Formula; System; Method; Remark; Energy relative to the same capacitor with a polar film [meV per formula unit]
shorted capacitor of tetragonal (P42/nmc) HfO2 (100) between O-ended RuO2(100) electrodes; 8 cation planes thick, clamped to the polar phase's lattice, pseudocubic indices, fourfold axis in the plane along the polar phase's long axis, rutile RuO2 strained to fit the film, abrupt single-domain model; LDA on r2SCAN+rVV10 geometries; "not checked against measurements; the film's middle turned polar; an electrode reconstructed; an energy is sensitive to spin; an electrode reconstructed in the reference capacitor"; -44